{"compound": "Mg2HgSSe2", "space_group": "I-4m2", "system": "on the lattice of Cd2HgSSe2", "method": "PBEsol+D3", "theoretical direct gap E_g,dir [eV]": 1.113}